[r2SCAN shifted to the HSE06 gap] tetragonal K₃Ca₂H₇ (space group I4/mmm, no. 139): onset of direct absorption at 1 per μm = 4.48 eV, calculated onset above band gap = 0.10 eV, onset of direct absorption at 10 per μm = 4.74 eV, direct absorption at 589 nm = 0.00 per μm, efficiency of an ideal solar cell 0.5 μm thick by direct absorption = 0.0 %